{"formula": "CaGaAlS4", "sg": "#63", "xc": "DFT-r2SCAN", "elastic constant C11 [GPa]": 108, "elastic constant C12 [GPa]": 24.8, "elastic constant C13 [GPa]": 24.0, "elastic constant C22 [GPa]": 126, "elastic constant C23 [GPa]": 40.6, "elastic constant C33 [GPa]": 134}
{"formula": "W8Ru", "sg": "#139", "xc": "DFT-r2SCAN", "tungsten 5d occupation number per atom": 4.9, "DOS-weighted average of E − EF over occupied W 5d states [eV]": -3.37, "ruthenium 4d occupation number per atom": 7.2, "DOS-weighted average of E − EF over occupied Ru 4d states [eV]": -3.61}